Computed values

r2SCAN+rVV10 gives Sr<sub>4</sub>Cd<sub>2</sub>As<sub>2</sub>Se<sub>3</sub> (P6<sub>3</sub>/mmc) an energy of formation of -1.64 eV/atom.